Computed values

1. Pd2NbAl (P4/mmm): r2SCAN volume 15.1 Å³/atom